{"compound": "anti-NiAs-type niobium nitride(101̄0) slab", "system": "12.8 Å film", "method": "r²SCAN+rVV10", "vacuum work function [eV]": 3.79, "expt.": "NbN (phase not stated): work function 3.92 eV"}